DFT results

crystal  symmetry  system  theory  remark  specific surface energy [J m⁻²]
Ti2Ir2SnTe  I-42d  (213) surface  r2SCAN meta-GGA  may be polar  1.77
Ag2In2SiS6  Cc  (110) surface  r2SCAN+rVV10  -  0.48
CoAl2(111) slab  Fm-3m  no spin  r2SCAN meta-GGA  -  1.57
Ba5Sn4O13(001) slab  I4/mmm  -  r2SCAN meta-GGA  -  0.53